Computed values

orthorhombic Zr3Ti2Pt intermetallic (Cmmm, #65) was studied in DFT-PBEsol, where its mean density of states in a window of roughly ±0.4 eV centred on EF equals 1.223 states/eV per atom and its mixing energy relative to Ti5Pt and Zr5Pt in the Cmmm structure equals 13.78 meV per atom. Within PET-MAD-S 1.6 (machine-learned potential), trigonal In3AlAs2Sb2 (P3m1, #156) is found to have a bulk modulus B0 of 51 GPa.